Compound & System & Theory & Remark & Bader charge on Sn in the ground state [e] \\
\hline
SiO$_2$(101) (α-cristobalite, single SiOH: 4.9 nm⁻²) & Sn atom (in C6H17N3Sn; bonded to 3 N, and to O of the surface) of the adsorbed product of the step O-Sn(NMe2)3* + H → O-Sn(NMe2)2(NMeCH2)* + H2 (earlier: Sn(NMe2)4 binds at O-H and loses NMe2 as HNMe2), coverage 0.61 per nm² & r2SCAN on r2SCAN+rVV10 geometries & the product may have lower forms & 2.17 \\